DFT results

## Ir2PtTeSe5 [Pnma], temperature: 300
Boltzmann equation in r2SCAN results
lattice thermal conductivity (κ_xx + κ_yy + κ_zz)/3 at room temperature (r2SCAN, BTE): 14.58 W/m-K
lattice thermal conductivity along the least conductive direction at room temperature (r2SCAN): 5.04 W/m-K
κ_L,max/κ_L,min (r2SCAN, 300 K): 6.1
mean relative phonon linewidth at room temperature (r2SCAN): 0.3 %
fractional contribution of intermode tunnelling to κ_ph at room temperature from the phonon Boltzmann equation in r2SCAN: 1.17 %